Calculated properties

1. Be4 Cs1 P3 [P4/mmm, #123]: DFT-r2SCAN formation enthalpy -0.46 eV/atom